crystal & symmetry & case & method & remark & result \\
\hline
MoCrO$_{5}$S & Pm & - & r2SCAN+rVV10 & - & volume 16.7 Å³/atom \\
ordered In$_{0.4}$Ga$_{0.2}$Al$_{0.4}$Sb & Imm2 & (100)-oriented surface, 6.8 Å film & DFT-LDA & - & computed band gap 0.27 eV \\
ordered AlSe$_{0.75}$S$_{0.25}$ & P3m1 & Cd dopant on an Al site (CdAl) (site 3 of 4), 1 in 16 & PBE+D3(BJ) & - & substitution energy 1.41 eV \\
SnSi$_{2}$ & P3m1 & (11$\bar{2}$0)-oriented surface, 4.1 Å film, hydrogen-capped & PW91 & doubtful: it includes the strain energy of another functional's geometry & surface energy relative to the bulk and H2 molecules 0.146 J/m² \\
GeTiO$_{4}$ & Cmmm & (100)-oriented surface, 16.2 Å film & GGA-PBE & - & ionization energy 7.48 eV \\
α-aluminium fluoride & - & neutral native Al interstitial (Al$_\text{i}$), 32-atom cell & r2SCAN+rVV10 & - & net spin moment of the cell 1 μB; largest spin moment on one atom 0.116 μB \\
PtCu$_{3}$ & C2/m & (010)-oriented surface, 6.8 Å film & r2SCAN+rVV10 & doubtful: it includes the strain energy of another functional's geometry & surface energy 2.17 J/m2 \\
ordered Ta$_{0.5}$Nb$_{0.5}$N & Imm2 & (100)-oriented surface, 8.8 Å film & GGA-PBEsol & - & mean distance to the nearest neighbour 2.140 Å; distance between the film's outermost nuclei 7.183 Å; shortest distance between two atoms 2.037 Å \\
SnZrF6 & P2/c & - & rev-vdW-DF2 & - & mean electron effective mass 1.40 m_e \\
Hf$_{2}$Zr$_{3}$MoN$_{6}$ & Pm & - & GGA-PBE & - & density of states within about 0.4 eV of the Fermi level 0.374 states/eV per atom \\
SnBiSbTe$_{4}$ & R3m & two-dimensional crystal, 1 layer & DFT-LDA & doubtful & ionization energy 5.16 eV \\
Si$_{2}$CGe & P3m1 & Bi dopant on a Ge site (BiGe), 1 in 9 & GGA-PBEsol & - & lattice constant a 3.433 Å; lattice constant c 5.993 Å; mean distance from the doped site to its 4 nearest neighbours 2.567 Å; change in volume per atom 1.904 % \\
ordered FeSe$_{0.5}$Te$_{0.5}$ & P$\bar{6}$m2 & (11$\bar{2}$0)-oriented surface, 6.0 Å film & GGA-PBE & - & work function 4.98 eV \\
WGeSi & I4mm & (110)-oriented surface, 4.6 Å film & DFT-LDA & - & work function 4.73 eV \\
MnCoS2 & P-3m1 & - & GGA-PBEsol & - & net magnetic moment 0.55 μB/atom \\
indium nitride & - & (11$\bar{2}$0)-oriented surface, 7.0 Å film & DFT-LDA & - & mean distance to the nearest neighbour 2.075 Å; distance between the film's outermost nuclei 5.307 Å; shortest distance between two atoms 2.040 Å \\
Sc$_{2}$AlGaSiO$_{8}$ & Cm & - & GGA-PBEsol & - & density 4.216 g/cm³; mean distance to the nearest neighbour 1.865 Å; lattice constant a 11.48 Å; lattice constant b 2.922 Å; lattice constant c 9.663 Å; β of the conventional cell 123.6 ° \\
PaSO & F$\bar{4}$3m & (110)-oriented surface, 10.5 Å film & optB86b-vdW & doubtful: it includes the strain energy of another functional's geometry & surface energy -0.52 J/m2 \\
ordered In$_{0.5}$GaAl$_{1.5}$PN$_{2}$ & Cm & - & SCAN & - & energy of mixing from InGa2Al3P6 and InGa2Al3N6 in the P1 structure 275.0 meV/atom \\
Rb4Ca3CdCl12 & Im-3m & - & RPBE & - & mean electron effective mass 0.55 m_e \\
ordered Hf$_{0.75}$Zr$_{0.25}$SiSe & I4mm & - & PET-OMAD-S+D3(BJ) (machine-learned potential) & - & transverse speed of sound in a polycrystal 3.163 km/s; elastic Debye temperature 405.1 K \\
InGaS$_{3}$ & Cc & - & PET-OMAD-S (machine-learned potential) & without LO-TO splitting & highest zone-center phonon frequency 381 cm-1 \\
TaVO$_{5}$ & P2$_{1}$/m & (010)-oriented surface, 5.6 Å film & r²SCAN & - & electron affinity 4.80 eV \\
Li$_{3}$Au$_{2}$F$_{5}$ & Immm & - & GGA-PBEsol & - & density 8.211 g/cm³; mean distance to the nearest neighbour 1.977 Å; lattice constant a 2.881 Å; lattice constant b 3.762 Å; lattice constant c 19.02 Å; mean distance from Au to its 6 nearest neighbours 2.633 Å \\
defect chalcopyrite cadmium aluminum selenide & - & neutral native Cd interstitial (Cd$_\text{i}$), 35-atom cell, from the pure elements & GGA-PBEsol & - & formation energy 2.89 eV \\
ordered Cd$_{0.25}$Hg$_{0.25}$Mg$_{0.375}$Zn$_{0.125}$Se & Cm & - & GGA-PBE & - & mean electron effective mass 0.09 m_e \\
monoclinic aluminum niobate & - & (001)-oriented surface, 18.7 Å film & GGA-PBE & - & mean distance to the nearest neighbour 1.874 Å; distance between the film's outermost nuclei 17.08 Å; shortest distance between two atoms 1.796 Å \\
Co$_{2}$Cu$_{2}$Al & Imm2 & (110)-oriented surface, 4.1 Å film & GGA-PBEsol & - & surface energy 1.79 J/m2 \\
Hg$_{2}$ZnS$_{2}$Se & P3m1 & - & PBE0 & - & computed widest gap near the Fermi level 1.132 eV; computed gap between filled and empty levels 1.132 eV \\
Cr$_{2}$SbTe & P$\bar{6}$m2 & (11$\bar{2}$0)-oriented surface, 8.0 Å film & DFT-LDA & - & work function 4.68 eV \\
marcasite-type copper diselenide & - & (100)-oriented surface, 9.9 Å film & PBE+D3(BJ) & - & work function 4.95 eV \\
AlGaN2 & Pca21 & (100) surface, 8.2 Å film & GGA-PBE & - & electron affinity 3.62 eV \\